Within DFT-PBEsol, Mn6FeNi7 (P4/mmm) is found to have a density of states within about 0.4 eV of the Fermi level of 0.872 states/eV per atom, a spin polarisation near the Fermi level of -50.61 % and a largest spin moment on one atom of 3.521 μB.